We ran PW6B95-D3(BJ)//ωB97X-D3(BJ) on gas-phase ligand exchange between CrO₂Cl₂ and BH₃ to form CrH(O)₂Cl and BH₂Cl (remark: not checked against measurements; a species has a lower, rearranged form) and found that its enthalpy change of the reaction at 298 K is -12.3 kJ mol⁻¹.

We ran PBE0-D3(BJ) on the gas-phase reaction Ga(NEt2)3 + H2O → Ga(NEt2)2(OH) + HNEt2 (remark: not checked against measurements) and found that its reaction enthalpy ΔH_r at T = 298 K is -24.2 kJ mol⁻¹ and its ΔrS(298 K, 1 bar) is 47 J/(mol K).

When the gas-phase reaction SiH3N(CH3)2 → HN(CH3)2 + SiH2 is calculated with optB88-vdW//PBE0-D3(BJ) (remark: not checked against measurements), the reaction enthalpy Δ_rH at T = 298 K is 270.6 kJ mol⁻¹.

When the gas-phase conversion of Ir(acac)(cod) to IrH₂(acac)(cod) via oxidative addition of H₂ (acac: acetylacetonate, cod: 1,5-cyclooctadiene) is calculated with r²SCAN-D4//ωB97X-D3(BJ) (remark: the same calculation in ωB97M-V missed its lab check on transition metals' reaction enthalpies), the enthalpy change of the reaction at 298 K is -6.2 kJ mol⁻¹.

We ran PW6B95-D3(BJ)//ωB97X-D3(BJ) on the vapor-phase exchange reaction of WF₆ with SiH₃N(CH₃)₂ yielding W(N(CH₃)₂)F₅ and SiH₃F (remark: not checked against measurements) and found that its enthalpy change of the reaction at 298 K is -68.2 kJ mol⁻¹.

When the gas-phase reaction In(OMe)3 → InH(OMe)2 + HCHO is calculated with CCSD(T)//PBE0-D3(BJ) (remark: not checked against measurements), the reaction enthalpy ΔH_r at T = 298 K is 86.3 kJ mol⁻¹.

When the gas-phase reaction Si(OiPr)4 → SiH(OiPr)3 + Me2CO is calculated with ωB97M-V//PBE0-D3(BJ) (remark: not checked against measurements), the reaction enthalpy ΔH_r at T = 298 K is 176.6 kJ mol⁻¹, the Gibbs free energy of reaction at 298 K and 1 bar is 115 kJ mol⁻¹, the Gibbs free energy of reaction at 500 K and 1 bar is 71 kJ mol⁻¹ and the Gibbs free energy of reaction at 700 K and 1 bar is 28 kJ mol⁻¹.

When the gas-phase reaction Al(CH3CH2CH2CH2)(CH3)2 → Al(C2H5)(CH3)2 + C2H4 is calculated with r²SCAN-D4//PBE0-D3(BJ) (remark: not checked against measurements), the reaction enthalpy Δ_rH at T = 298 K is 109.5 kJ mol⁻¹.

We ran RPBE//PBE0-D3(BJ) on the gas-phase reaction Hf(CH3)2Cp2 → HfCp2 + C2H6 (remark: not checked against measurements; a ground state's spin is unsure) and found that its reaction enthalpy Δ_rH at T = 298 K is 160.3 kJ mol⁻¹.

We ran r²SCAN-D4//ωB97X-D3(BJ) on the gas-phase abstraction Rh(C2H4)2(acac) + OH → Rh(CH3C(O)CHC(CH2)O)(C2H4)2 + H2O (acac: acetylacetonate) (remark: the same calculation in ωB97M-V missed its lab check on transition metals' reaction enthalpies) and found that its enthalpy change of the reaction at 298 K is -106.9 kJ mol⁻¹.

When the gas-phase reaction Mn(hfac)2 + H2O → Mn(OH)(hfac) + Hhfac (hfac: hexafluoroacetylacetonato) is calculated with r²SCAN-D4//PBE0-D3(BJ) (remark: not checked against measurements), the reaction enthalpy ΔH_r at T = 298 K is 118.1 kJ mol⁻¹.

We ran CCSD(T)//PBE0-D3(BJ) on the gas-phase reaction PtF4 → PtF3 + F (remark: not checked against measurements; the program warned about an electronic state; spin-orbit coupling is treated only roughly) and found that its reaction enthalpy Δ_rH at T = 298 K is 244.5 kJ mol⁻¹.

When the gas-phase reaction IrH(CO)₄ + CH₃OH → Ir(CH₃O)(CO)₄ + H₂ is calculated with CCSD(T)//ωB97X-D3(BJ) (remark: the same calculation in ωB97M-V missed its lab check on transition metals' reaction enthalpies), the enthalpy change of the reaction at 298 K is 101.5 kJ mol⁻¹.

We ran CCSD(T)//ωB97X-D3(BJ) on the SiH₃N(CH₃)₂ + Al(C₂H₅)₃ → SiH₂(CH₂CH₃)(N(CH₃)₂) + AlH(C₂H₅)₂ ligand-transfer reaction in the gas phase (remark: not checked against measurements) and found that its enthalpy change of the reaction at 298 K is -10.2 kJ mol⁻¹.

When the gas-phase reaction VO(OiPr)3 + H2O → VO(OH)(OiPr)2 + iPrOH is calculated with ωB97M(2)//PBE0-D3(BJ) (remark: not checked against measurements), the reaction enthalpy ΔH_r at T = 298 K is 22.6 kJ mol⁻¹.

When the gas-phase reaction Si(iBu)(NMe2)3 → SiH(NMe2)3 + Me2C=CH2 is calculated with ωB97M-V//PBE0-D3(BJ) (remark: not checked against measurements), the reaction enthalpy ΔH_r at T = 298 K is 110.1 kJ mol⁻¹, the Gibbs free energy of reaction at 298 K and 1 bar is 55 kJ mol⁻¹, the Gibbs free energy of reaction at 500 K and 1 bar is 16 kJ mol⁻¹ and the Gibbs free energy of reaction at 700 K and 1 bar is -23 kJ mol⁻¹.

When the gas-phase reaction Si(OCH3)3(CH2CH2CH3) + SiF(OH)(OSiH3)2 → Si(OCH3)2(CH2CH2CH3)(OSiF(OSiH3)2) + CH3OH (second reactant: a molecular model of a silanol beside a fluoride; surface modeled: silica) is calculated with PBE0-D3(BJ)//ωB97X-D3(BJ) (remark: not checked against measurements), the enthalpy change of the reaction at 298 K is -38.6 kJ mol⁻¹.

We ran CCSD(T)//PBE0-D3(BJ) on the gas-phase reaction Ir(EtCp)(cod) → Ir(EtCp) + cod (cod: 1,5-cyclooctadiene) (remark: not checked against measurements) and found that its reaction enthalpy Δ_rH at T = 298 K is 506.7 kJ mol⁻¹.

When the gas-phase reaction CoCp(CO) + B(OH)(OSiH3)2 → CoH(OB(OSiH3)2)Cp(CO) (second reactant: a molecular model of boron's hydroxyl; surface modeled: silica) is calculated with ωB97M-V//ωB97X-D3(BJ) (remark: not checked against measurements), the enthalpy change of the reaction at 298 K is 19.6 kJ mol⁻¹, the ΔG_r at 1 bar and 100 °C is 96.2 kJ mol⁻¹, the ΔG_r at 1 bar and 200 °C is 117.5 kJ mol⁻¹, the ΔG_r at 1 bar and 300 °C is 138.8 kJ mol⁻¹ and the ΔG_r at 1 bar and 400 °C is 160.0 kJ mol⁻¹.

We ran r²SCAN-D4//ωB97X-D3(BJ) on the gas-phase protolysis WH2Cp2 + HI → WHCp2I + H2 (remark: the same calculation in ωB97M-V missed its lab check on transition metals' reaction enthalpies) and found that its enthalpy change of the reaction at 298 K is -72.3 kJ mol⁻¹.

When the gas-phase reaction Ir(acac)(cod) → Ir(cyclo[CH2CH2CHCHCH2CHCHCH])(acac) + H (acac: acetylacetonate, cod: 1,5-cyclooctadiene) is calculated with rev-vdW-DF2//PBE0-D3(BJ) (remark: not checked against measurements), the reaction enthalpy Δ_rH at T = 298 K is 369.0 kJ mol⁻¹.

When the gas-phase reaction CHCCHCHCCH → CHCCCCCH + H2 is calculated with RPBE//PBE0-D3(BJ) (remark: not checked against measurements), the reaction enthalpy Δ_rH at T = 298 K is 128.1 kJ mol⁻¹.

When the gas-phase reaction MoOF4 + Si(OOH)(OSiH3)3 → Mo(OOSi(OSiH3)3)(OH)F4 (second reactant: a molecular model of a hydroperoxide; surface modeled: silica) is calculated with ωB97M-V//ωB97X-D3(BJ) (remark: not checked against measurements), the enthalpy change of the reaction at 298 K is 22.0 kJ mol⁻¹, the ΔG_r at 1 bar and 100 °C is 96.9 kJ mol⁻¹, the ΔG_r at 1 bar and 200 °C is 117.8 kJ mol⁻¹, the ΔG_r at 1 bar and 300 °C is 138.6 kJ mol⁻¹ and the ΔG_r at 1 bar and 400 °C is 159.2 kJ mol⁻¹.

We ran r²SCAN-D4//PBE0-D3(BJ) on the gas-phase reaction Si(nBu)(OMe)3 → SiH(OMe)3 + C4H8 (C4H8: 1-butene) (remark: not checked against measurements) and found that its reaction enthalpy ΔH_r at T = 298 K is 130.8 kJ mol⁻¹.

When the gas-phase ligand exchange NiCp2 + Al(CH3)3 → Ni(CH3)Cp + Al(CH3)2Cp is calculated with r²SCAN-D4//ωB97X-D3(BJ) (remark: not checked against measurements), the enthalpy change of the reaction at 298 K is 117.6 kJ mol⁻¹.

When the gas-phase reaction Hf(CH3)2Cp2 + Si(OH)(NH2)3 → Hf(OSi(NH2)3)(CH3)2Cp + CpH (second reactant: a molecular model of a silanol on nitride; surface modeled: silicon nitride) is calculated with ωB97M-V//ωB97X-D3(BJ) (remark: not checked against measurements), the enthalpy change of the reaction at 298 K is -4.4 kJ mol⁻¹, the ΔG_r at 1 bar and 100 °C is -10.9 kJ mol⁻¹, the ΔG_r at 1 bar and 200 °C is -11.3 kJ mol⁻¹, the ΔG_r at 1 bar and 300 °C is -11.4 kJ mol⁻¹ and the ΔG_r at 1 bar and 400 °C is -11.3 kJ mol⁻¹.

We ran ωB97M-V//PBE0-D3(BJ) on the gas-phase reaction Si(NMe2)3(OEt) → Si(NMe2)3(OH) + C2H4 (remark: not checked against measurements) and found that its reaction enthalpy ΔH_r at T = 298 K is 60.8 kJ mol⁻¹, its Gibbs free energy of reaction at 298 K and 1 bar is 10 kJ mol⁻¹, its Gibbs free energy of reaction at 500 K and 1 bar is -26 kJ mol⁻¹ and its Gibbs free energy of reaction at 700 K and 1 bar is -63 kJ mol⁻¹.

When the gas-phase reaction H2O + cyclo[OSiH2OSiH2OSiH2] → HOSiH2OSiH2OSiH2OH (second reactant: a molecular model of a siloxane ring of three Si; surface modeled: silica) is calculated with PW6B95-D3(BJ)//ωB97X-D3(BJ) (remark: not checked against measurements), the enthalpy change of the reaction at 298 K is -16.8 kJ mol⁻¹.

When the gas-phase reaction AlH3(NMe3) + NH3 → AlH2(NH2)(NMe3) + H2 is calculated with r²SCAN-D4//PBE0-D3(BJ) (remark: not checked against measurements), the reaction enthalpy ΔH_r at T = 298 K is -70.1 kJ mol⁻¹.

When the gas-phase reaction Sc(nPr)3 → ScH(nPr)2 + propene is calculated with ωB97M(2)//PBE0-D3(BJ) (remark: not checked against measurements), the reaction enthalpy ΔH_r at T = 298 K is 108.5 kJ mol⁻¹.

When the gas-phase reaction TiCl3(OiPr) → TiCl3(OH) + propene is calculated with ωB97M-V//PBE0-D3(BJ) (remark: not checked against measurements), the reaction enthalpy ΔH_r at T = 298 K is 87.2 kJ mol⁻¹, the Gibbs free energy of reaction at 298 K and 1 bar is 32 kJ mol⁻¹, the Gibbs free energy of reaction at 500 K and 1 bar is -9 kJ mol⁻¹ and the Gibbs free energy of reaction at 700 K and 1 bar is -50 kJ mol⁻¹.

When the gas-phase reaction RhF5 → RhF4 + F is calculated with r²SCAN-D4//PBE0-D3(BJ) (remark: not checked against measurements), the reaction enthalpy Δ_rH at T = 298 K is 182.3 kJ mol⁻¹.